compound	space group	method	net moment [μB/atom]
BiCuSe2	No. 186	r²SCAN+rVV10	0.0
F6Li3Rh	No. 146	r²SCAN	0.0